Simulation summary

Q: What does r²SCAN give for rhombohedral Fe7Co (#166)?
A: The average DOS within approximately ±0.2 eV of the Fermi level is 0.589 states/eV per atom, the spin polarization around the Fermi energy is -57.47 % and the largest local spin magnetic moment μ_spin is 2.873 μ_B.